Computed values

Formula, Case, Method, Result
α-cristobalite SiO2(101) with 4.9 single silanols per nm², "reaction O-Zr(NMe2)3* + NH3 → O-Zr(NH2)(NMe2)2* + HNMe2 (co-reactant's ligand exchange; following O-H* + Zr(NMe2)4 → O-Zr(NMe2)3* + HNMe2; the grafted Zr is bonded to one O and one OH of the surface), 1.63 nm² cell", r2SCAN+rVV10, H-N distance at the transition state (a bond that the reaction forms) 1.30 Å; Zr-N distance at the transition state (a bond that the reaction forms) 2.26 Å; N-H distance at the transition state (a bond that the reaction breaks) 1.36 Å; Zr-N distance at the transition state (a bond that the reaction breaks) 2.26 Å; lower bound on the transition state's imaginary frequency 1342 cm-1
"hydroxylated monoclinic ZrO2(001), with 7.5 bridging OH per nm²", "reaction O-Hf(NEtMe)3* + H2O → O-Hf(NEtMe)2(OH)* + HNEtMe (co-reactant's ligand exchange; following O-H* + Hf(NEtMe)4 → O-Hf(NEtMe)3* + HNEtMe; the grafted Hf is bonded to two O and one OH of the surface), 1.07 nm² cell", r2SCAN+rVV10, H-N distance at the transition state (a bond that the reaction forms) 1.61 Å; Hf-O distance at the transition state (a bond that the reaction forms) 2.86 Å; O-H distance at the transition state (a bond that the reaction breaks) 1.02 Å; Hf-N distance at the transition state (a bond that the reaction breaks) 2.21 Å; lower bound on the transition state's imaginary frequency 91 cm-1